Computed values

Crystal  Space group  System  Method  Result  expt.
ZnSiO₃  R32, #155  -3% uniaxial strain parallel to [0001]  DFT (PBEsol)  mean transverse normal strain 0.633 %  -
Y₃Cr₅GeO₁₄  P3, #143  -  DFT (r2SCAN)  calculated E_CBM − E_VBM over the mesh k-points only (may exceed the true Eg, taken as 0 if below 0.1 eV) 1.23 eV  -
ZrTi₂N₃  P3̄m1, #164  (0001) plane strained biaxially by +3%, remaining dimensions unchanged  DFT (PBEsol)  mean nearest-neighbor separation 2.193 Å; shortest Zr–X distance (X in the first shell) 2.270 Å; d_max from Zr to its first coordination shell 2.270 Å  -
WMoN2  Cc  -2% biaxial strain in the (001) plane  DFT (PBEsol)  density of states within about 0.4 eV of the Fermi energy 0.421 states/eV per atom; strain energy 16.98 meV atom⁻¹; avg. in-plane stress (+ = tension) -13.22 GPa  -
alpha-NaAlO2  R-3m  +1% uniaxial strain along [1-100]  DFT (r2SCAN)  lowest ω_opt(Γ) (< 0 if imaginary) 205.9 cm^-1; mean high-frequency relative permittivity 2.791; zero-frequency electronic refractive index (directional average) 1.671  unstrained NaAlO2 (Pna21): refractive index = 1.566 (at 589 nm)
chalcopyrite CdSnAs₂  -  -  DFT (PBEsol)  atomic volume 28.0 Å³ per atom  -
ScTaO₄  P4̄m2, #115  -  GW (G0W0@LDA)  calculated direct band gap 4.382 eV  -
Al8Te2Se5S  -  sheet  PBE+D3(BJ)  calculated direct band gap 1.837 eV  -